Computed values

compound	method	remark	φ_Bn [eV]	φ_Bp [eV]
TaB (010) (Cmcm)/B₆As (10-11) (R-3m)	r2SCAN+rVV10 with HSE06 band edges	this method failed a lab check: a barrier's change between two metals on one substrate	1.41	1.98